DFT results

Calculations on NbOI2-structured monolayer NbOCl2 (at +2% strain along the halogen-bridged axis with the other axis held, relaxed from a polar start) with LDA (remark: the same calculation in r2SCAN+rVV10 missed its lab check) yield a polar displacement of the metals along the metal-oxygen chain axis of 0.056 Å.